First-principles data

Task: estimate the HSE06 result for TiAl3-type Ga3Nb.
Answer: calculated VBM–CBM gap 0.0 eV

Q: What does SevenNet-l3i5 (machine-learned potential) give for BaInAl2Ge [Imm2]?
A: The formation energy per atom is -0.3 eV per atom.

Q: What does PBEsol give for BaRhAs2 [R-3m] (remark: without LO-TO splitting)?
A: The highest Γ-point phonon frequency is 210 cm-1.

Task: estimate the LDA result for ordered TiRh2Si0.5Ge0.5 [No. 65] (+1.5% biaxial strain parallel to (001), zero out-of-plane strain).
Answer: calculated VBM–CBM gap 0.0 eV

Task: estimate the r2SCAN result for Al2ZnMo [No. 119].
Answer: density 6.171 g cm⁻³, average nearest-neighbor distance 2.609 Å, a 3.690 Å, c-axis length 8.512 Å and average distance from the Mo site to its 12 nearest neighbors 2.747 Å

Task: estimate the CHGNet 0.3.0 (machine-learned potential) result for ordered CdS0.5Se0.5 [No. 141] (-1.5% (001) biaxial strain) (remark: without LO-TO splitting).
Answer: highest Γ-point phonon frequency 142 cm-1

Q: What does r²SCANh give for MoFr2OI5 [No. 107] (-3% axial strain in the [110] direction) (remark: not the ground state)?
A: The magnetic moment is 0.1 μB/atom.

Q: What does rVV10 give for WSeTe [No. 12]?
A: The density of states within about 0.2 eV of the Fermi energy is 0.266 states/eV per atom.

Q: What does PBEsol give for SnZnS3 [No. 148]?
A: The frequency of the lowest Γ-point optical mode (negative values denote imaginary frequencies) is 65.19 cm-1.

Task: estimate the HSE03 result for IrBaSiO6 [No. 149] (remark: doubtful).
Answer: calculated VBM–CBM gap 0.7 eV

Q: What does vdW-DF-cx give for HgCd2S2Te [No. 156]?
A: The atomic volume is 28 Å^3/atom.

Task: estimate the PBEsol result for TaSi5C6 [P3m1].
Answer: density of states within about 0.4 eV of the Fermi energy 0.181 states/eV per atom

Task: estimate the HSE06 result for Hf3Si2 [P4/mbm] (-1% biaxial strain in the (110) plane).
Answer: density of states within about 0.2 eV of the Fermi energy 0.495 states/eV per atom, elastic strain energy 3.456 meV/atom and average in-plane stress (tensile positive) -3.083 GPa

Task: estimate the PET-OMat-S (machine-learned potential) result for Al5CuW4 [No. 123].
Answer: formation energy per atom 0.1 eV per atom

Task: estimate the PBEsol result for Sn3CdS4 [No. 123].
Answer: atomic volume 23 Å^3/atom

Q: What does MACE-MPA-0+D3(BJ) (machine-learned potential) give for ZnLiCsO2 [No. 119]?
A: The B0 is 46 GPa.

Task: estimate the PBEsol result for ScSrAs [No. 129].
Answer: resistivity–mean free path product in the basal plane 43.36 10⁻¹⁶ Ω m², out-of-plane (c-axis) ρλ product 27.97 10⁻¹⁶ Ω m², Voigt-Reuss-Hill Poisson ratio ν_VRH 0.143, longitudinal sound velocity vl (polycrystalline) 3.555 km s⁻¹, transverse acoustic velocity vT in polycrystalline form 2.295 km s⁻¹ and Debye temperature ΘD from the average sound velocity 247.3 K

Task: estimate the HSE06 result for kesterite ZnAg2SiS4 (+1.6% axial strain in the [110] direction).
Answer: calculated direct band gap 2.943 eV, elastic strain energy 0.995 meV/atom and tension-positive uniaxial stress 0.942 GPa
In the lab, unstrained ZnAg2SiS4 (monoclinic, Pc) shows a band gap of 3.28 eV (direct).

Q: What does r2SCAN give for Li2MgSiTe4 [No. 121] (-1% axial strain in the [100] direction) (remark: without LO-TO splitting)?
A: The highest Γ-point phonon frequency is 383 cm-1.

Task: estimate the PET-MAD-S 1.6 (machine-learned potential) result for Zn2CdSSe2 [No. 8].
Answer: B0 60 GPa

Q: What does rVV10 give for TeSe2 [No. 5] (-3% axial strain in the [010] direction) (remark: doubtful: it relaxed to a cell whose proportions differ from the given one's by over 8%; without LO-TO splitting)?
A: The highest Γ-point phonon frequency is 164 cm-1.

Task: estimate the HSE06+BSE result for SnSrTeO6 [No. 149].
Answer: exciton binding energy (lowest direct state) 1.044 eV and n_BSE(589 nm) 1.886

Task: estimate the r²SCAN-L result for α-Ta2C [P-3m1] (remark: doubtful).
Answer: average electron speed at the Fermi level 4.347 10⁵ m/s

Task: estimate the PBEsol result for Pt3Sc2Mg2 [No. 166].
Answer: single-crystal elastic constant C33 154.8 GPa, single-crystal elastic constant C44 40.54 GPa, Voigt-Reuss-Hill Poisson ratio ν_VRH 0.328, longitudinal sound velocity vl (polycrystalline) 4.189 km s⁻¹, transverse acoustic velocity vT in polycrystalline form 2.119 km s⁻¹ and Debye temperature ΘD from the average sound velocity 268.7 K